Calculated properties

Sc5PSe4 (space group I4/m) was studied in HSE06, where its theoretical E_gap equals 0.00 eV.
The (100) surface of BaCaSb (space group P4/nmm) (7.4 Å film) was studied in HSE06, where its theoretical E_gap equals 0.00 eV.
Within HISS, the (010) face of Ge5Si (space group P2_1/m) (H-capped slab of thickness 6.0 Å) is found to have a theoretical E_gap of 2.38 eV.
Within r²SCAN, the (110) face of half-Heusler HfRhAs (space group F-43m) (slab thickness = 12.7 Å) (remark: doubtful: the gap is so narrow that the bands may be crossed or inverted) is found to have a theoretical E_gap of 0.03 eV.
Within rVV10, Mg2MnCl6 (space group C2/m) is found to have a theoretical E_gap of 1.78 eV.
Within HSE06, Zr8N3O2 (space group C2/m) is found to have a theoretical E_gap of 0.00 eV.
Within BEEF-vdW, Ta8Al (space group C2/m) is found to have a theoretical E_gap of 0.00 eV.
Within sX-LDA, Rb2PdCl3I (space group Amm2) is found to have a theoretical E_gap of 2.00 eV.
The (11-20) surface of Zr2Mo2C3 (space group R3m) (7.9 Å film) was studied in HSE06, where its theoretical E_gap equals 0.00 eV.
Li4Bi4SeS3 (space group Cm) was studied in HSE06, where its theoretical E_gap equals 0.00 eV.
AlB3PAs3 (space group Pm) was studied in HSEsol, where its theoretical E_gap equals 0.43 eV.
Within HSEsol, Ta2Ge (space group Pnma) is found to have a theoretical E_gap of 0.00 eV. As measured, Ta2Ge (phase not stated) has a band gap of 0 eV (a metal, no gap).
Within HISS, a (110)-oriented film of NbRh2Al (~8 Å thick) is found to have a theoretical E_gap of 0.00 eV.
The (100) face of MoCo3Ni4 (space group I4/mmm) (slab thickness = 3.5 Å) was studied in PBEsol (remark: doubtful), where its theoretical E_gap equals 0.00 eV.
Within PBEsol, the (001) face of ZrBi (space group P4/nmm) (slab thickness = 12.5 Å) is found to have a theoretical E_gap of 0.00 eV.
Within MS0, In4GaAs5 (space group I-4) (remark: doubtful: the gap is so narrow that the bands may be crossed or inverted) is found to have a theoretical E_gap of 0.04 eV. In experiments on Ga0.2In0.8As (alloy, F-43m), the band gap is 0.51 eV (film, 300 K, direct, epitaxial single crystal on (100) GaAs, n = 1e17 to 1e18 cm-3, electroreflectance).